{"formula": "tetragonal Pt4Si(1 0 0)", "sg": "P4/nmm", "case": "5.9 Å film", "xc": "r²SCAN", "remark": "doubtful", "density of electronic states g(E) within roughly 0.2 eV on either side of the Fermi level [states/eV per atom]": 0.859}
{"formula": "Zr2Rh2In", "sg": "P4/mbm", "case": "(100) surface, 3.7 Å film", "xc": "r2SCAN+D3(BJ)-ATM+SOC", "density of electronic states g(E) within roughly 0.2 eV on either side of the Fermi level [states/eV per atom]": 0.899}
{"formula": "tetragonal ScZrTiAl", "sg": "P4/nmm", "xc": "r²SCAN", "density of electronic states g(E) within roughly 0.2 eV on either side of the Fermi level [states/eV per atom]": 0.864}
{"formula": "LaYAgZn", "sg": "F-43m", "case": "(110) surface, 15.5 Å film", "xc": "r2SCAN+SOC", "density of electronic states g(E) within roughly 0.2 eV on either side of the Fermi level [states/eV per atom]": 0.840}
{"formula": "monoclinic Nb2WMo8(0 0 1)", "sg": "C2/m", "case": "13.6 Å film", "xc": "r2SCAN+SOC", "density of electronic states g(E) within roughly 0.2 eV on either side of the Fermi level [states/eV per atom]": 0.753}
{"formula": "tetragonal Ru2PtNiAl4(1 1 0)", "sg": "P4/mmm", "case": "10.6 Å film", "xc": "vdW-DF3-opt1", "remark": "doubtful", "density of electronic states g(E) within roughly 0.2 eV on either side of the Fermi level [states/eV per atom]": 0.467}
{"formula": "tetragonal TiRh2Al(1 0 0)", "sg": "I4/mmm", "case": "6.2 Å film", "xc": "HSE06", "density of electronic states g(E) within roughly 0.2 eV on either side of the Fermi level [states/eV per atom]": 0.688}
{"formula": "V7Mo2", "sg": "C2/m", "xc": "r²SCAN", "density of electronic states g(E) within roughly 0.2 eV on either side of the Fermi level [states/eV per atom]": 1.305}
{"formula": "Y3Zn2Ga", "case": "slab model of the (110) surface, about 8 Å thick, with Sn for the outermost Ga", "xc": "HSE06", "density of electronic states g(E) within roughly 0.2 eV on either side of the Fermi level [states/eV per atom]": 0.565}
{"formula": "HfNiGe", "sg": "Pnma", "case": "(010) surface, 7.7 Å film", "xc": "r2SCAN+rVV10", "density of electronic states g(E) within roughly 0.2 eV on either side of the Fermi level [states/eV per atom]": 0.741}
{"formula": "tetragonal platinum (Pt)", "sg": "I4/mmm", "case": "(1 1 0)-oriented surface, 11.9 Å film", "xc": "r²SCAN", "density of electronic states g(E) within roughly 0.2 eV on either side of the Fermi level [states/eV per atom]": 1.135}
{"formula": "ScRhAs", "sg": "P-62m", "case": "(10-10) surface, 5.7 Å film", "xc": "GGA-PBEsol", "density of electronic states g(E) within roughly 0.2 eV on either side of the Fermi level [states/eV per atom]": 0.610}
{"formula": "orthorhombic Pd8InGa2(0 0 1)", "sg": "Immm", "case": "18.2 Å film", "xc": "rev-vdW-DF2", "density of electronic states g(E) within roughly 0.2 eV on either side of the Fermi level [states/eV per atom]": 0.441}
{"formula": "trigonal Cu3Al(11-20)", "sg": "P3m1", "case": "6.6 Å film", "xc": "r2SCAN+D4", "density of electronic states g(E) within roughly 0.2 eV on either side of the Fermi level [states/eV per atom]": 0.233}
{"formula": "orthorhombic Au2Zn3(1 0 0)", "sg": "Fdd2", "case": "9.2 Å film", "xc": "HSE06", "density of electronic states g(E) within roughly 0.2 eV on either side of the Fermi level [states/eV per atom]": 0.265}
{"formula": "Y6PdCu5", "sg": "Cmmm", "case": "(010) surface, 14.6 Å film", "xc": "GGA-PBEsol", "density of electronic states g(E) within roughly 0.2 eV on either side of the Fermi level [states/eV per atom]": 0.763}
{"formula": "Rh2In2Sn", "sg": "P4/mbm", "case": "(100) surface, 10.6 Å film", "xc": "HSE06", "density of electronic states g(E) within roughly 0.2 eV on either side of the Fermi level [states/eV per atom]": 0.439}
{"formula": "rhombohedral MnPdS2(10-10)", "sg": "R-3m", "case": "5.4 Å film", "xc": "r²SCAN", "density of electronic states g(E) within roughly 0.2 eV on either side of the Fermi level [states/eV per atom]": 0.366, "spin polarization around the Fermi energy [%]": 32.81, "maximum local spin moment [μB]": 3.638}
{"formula": "RhAuSn2", "sg": "P-3m1", "case": "(11-20) surface, 10.4 Å film", "xc": "GGA-PBEsol", "density of electronic states g(E) within roughly 0.2 eV on either side of the Fermi level [states/eV per atom]": 0.481}
{"formula": "monoclinic Zr2TaSe5Te", "sg": "Cm", "xc": "rVV10", "density of electronic states g(E) within roughly 0.2 eV on either side of the Fermi level [states/eV per atom]": 0.422}
{"formula": "orthorhombic PdAu4Al(0 1 0)", "sg": "Amm2", "case": "6.0 Å film", "xc": "HSE06", "remark": "doubtful", "density of electronic states g(E) within roughly 0.2 eV on either side of the Fermi level [states/eV per atom]": 0.198}
{"formula": "Ta2Mo", "sg": "C2/m", "case": "(100) surface, 8.0 Å film", "xc": "HSE06", "density of electronic states g(E) within roughly 0.2 eV on either side of the Fermi level [states/eV per atom]": 0.817}
{"formula": "tetragonal Sc2HfRu3(1 0 1)", "sg": "P4/mmm", "case": "12.1 Å film", "xc": "HSE06", "density of electronic states g(E) within roughly 0.2 eV on either side of the Fermi level [states/eV per atom]": 0.387}
{"formula": "rhombohedral La2SbSe", "sg": "R-3m", "xc": "GGA-PBEsol", "density of electronic states g(E) within roughly 0.2 eV on either side of the Fermi level [states/eV per atom]": 0.444, "average vF [10⁵ m/s]": 5.442, "Voigt–Reuss–Hill shear modulus [GPa]": 34.97, "Hill-averaged Young's modulus [GPa]": 89.14, "elastic constant C11 [GPa]": 111.5, "elastic constant C12 [GPa]": 34.97}
{"formula": "orthorhombic Mg4La2PtPd(0 1 0)", "sg": "Amm2", "case": "4.3 Å film", "xc": "HSE06", "remark": "doubtful", "density of electronic states g(E) within roughly 0.2 eV on either side of the Fermi level [states/eV per atom]": 0.468}
{"formula": "hexagonal HfOsAs(10-10)", "sg": "P-62m", "case": "22.5 Å film", "xc": "HSE06", "remark": "doubtful: the cells may differ in a second way, such as a distortion that only some of them made, so their differences needn't come from the stated change", "density of electronic states g(E) within roughly 0.2 eV on either side of the Fermi level [states/eV per atom]": 0.430}
{"formula": "SrPtSb", "sg": "P-6m2", "xc": "MS-B86bl", "density of electronic states g(E) within roughly 0.2 eV on either side of the Fermi level [states/eV per atom]": 0.481, "average vF [10⁵ m/s]": 6.322}
{"formula": "Sc5Co4Pd", "sg": "P4/mmm", "case": "(101) surface, 9.1 Å film", "xc": "LDA", "density of electronic states g(E) within roughly 0.2 eV on either side of the Fermi level [states/eV per atom]": 0.843}
{"formula": "hexagonal Ta2CN(11-20)", "sg": "P-6m2", "case": "7.4 Å film", "xc": "r2SCAN+SOC", "density of electronic states g(E) within roughly 0.2 eV on either side of the Fermi level [states/eV per atom]": 0.528}
{"formula": "tetragonal Y4ScSb5(1 0 0)", "sg": "I4/m", "case": "19.1 Å film", "xc": "BEEF-vdW", "density of electronic states g(E) within roughly 0.2 eV on either side of the Fermi level [states/eV per atom]": 0.129}
{"formula": "cubic HfIrCoAl(1 1 0)", "sg": "F-43m", "case": "4.3 Å film", "xc": "r²SCAN", "density of electronic states g(E) within roughly 0.2 eV on either side of the Fermi level [states/eV per atom]": 0.487, "spin polarization around the Fermi energy [%]": -35.10, "maximum local spin moment [μB]": 1.120}
{"formula": "tetragonal Mg2NiAg(1 1 0)", "sg": "P4/mmm", "case": "19.5 Å film", "xc": "mBEEF", "density of electronic states g(E) within roughly 0.2 eV on either side of the Fermi level [states/eV per atom]": 0.442}